{"compound": "initially bare TiN(100), then modified (N replaced by 3 Cl: 2.8 per nm²)", "system": "recoil ejection of Ti from the surface, kick along the outward normal to the Ti atom, which has 1 Ti-N and 4 Ti-Cl bonds to the surface and lies 0.48 Å below the highest atom, 0.71 nm² cell at 0 K, one trajectory after a recoil of 9.7 eV", "method": "r2SCAN molecular dynamics", "maximum restoring force on the Ti atom [eV/Å]": 3.91, "outward z-displacement of Ti at max. force [angstrom]": 2.05, "ejection angle from the surface normal as the Ti clears the surface [°]": 4, "lateral kinetic energy of the Ti atom as it clears the surface [eV]": 0.00, "instantaneous kinetic energy of the substrate atoms as the Ti breaks clear [eV]": 0.81, "displacement of the most displaced slab atom as the titanium atom clears the surface [angstrom]": 0.32}